Computed values

We ran r²SCAN with spin–orbit coupling on InSbTe2 [R3m] (remark: The undoped crystal's own electrons and holes change the coefficient by 10 μV/K or more up to 10²⁰ per cm³ at 300 K, up to 10²⁰ at 600 K and up to 10²⁰ at 900 K, and the second set's often at heavier doping and lower temperature too. Those values hang on the overlap, and on giving electrons and holes the same relaxation time. r2SCAN can close a real gap. HSE06 gives these bands no gap) and found that its undoped Seebeck coefficient at 900 K in the density-of-states scattering model is -1 μV/K.
We ran HSE06 with spin–orbit coupling on Cu₂SnO₃ [Imm2] and found that its undoped Seebeck coefficient at room temperature in the density-of-states scattering model is -103 μV/K, its undoped Seebeck coefficient at 600 K in the density-of-states scattering model is -86 μV/K and its undoped Seebeck coefficient at 900 K in the density-of-states scattering model is -80 μV/K.
We ran r²SCAN with spin–orbit coupling on La₂AgCuO₂S₂ [P4̄m2] and found that its undoped Seebeck coefficient at 900 K in the density-of-states scattering model is -1006 μV/K.
When BaInGeF [P4/nmm] is calculated with HSE06 with spin–orbit coupling, the undoped Seebeck coefficient at room temperature in the density-of-states scattering model is -7 μV/K.